Computed values

PBEsol gives KNa5Sb2O8 in P2 an average nearest-neighbor distance around K (CN = 2) of 2.504 Å and an average nearest-neighbor distance around Na (CN = 2) of 2.330 Å.